First-principles data

Crystal, Space group, Case, Theory, Remark, Magnetic moment [μB per atom]
(110) CoRh surface, P4mm, 3.7 Å slab, HSE06, -, 1.73
(11-20) A-Gd2O3 surface, -, 5.6 Å slab, HISS, -, 2.80
FePtNi3, Cm, -, PBEsol, -, 0.96
CuPt2, -, "(0001) thin film, thickness ≈ 13 Å, Ni substituted for the outermost Pt", MS0, doubtful, 0.27
BaVSn2F8, P-1, "(010) surface, 5.5 Å film", PBEsol, -, 0.25
CrCl3, -, 2D slab, HSEsol, -, 0.75
Mn2MgF6, R-3, -, PBEsol+U+SOC, -, 1.11
Mn3MoTi2, -, "(110) thin film, thickness ≈ 8 Å, Fe substituted for the outermost Mn", r²SCAN, doubtful, 0.42
Co3Ni, Pm-3m, -, SCAN, -, 1.57
TlNiO3, Pnma, "(100) surface, 10.6 Å film", r²SCAN, -, 0.20
(11-20) WCrN2 surface, R3m, 8.5 Å slab, r²SCAN, not the ground state, 0.83
CoIrSr2, R3m, -, r²SCAN, -, 0.55